Zr2Hf2HgSr3O12 (P1, #1), element: Hg / r²SCAN, harmonic / root-mean-square displacement of Hg along one axis at 298 K by r2SCAN: 0.125 Å